First-principles data

Compound, Symmetry, Theory, Formation energy [eV/atom]
Cs₂AsF₅, I4mm, DFT (r2SCAN), -2.69